Calculated properties

With DFT (PBEsol), we obtain for Na$_{2}$Se$_{4}$TaTl [I$\bar{4}$2m] (remark: without LO-TO splitting) a maximum zone-center phonon frequency (no LO-TO splitting) of 266 cm⁻¹.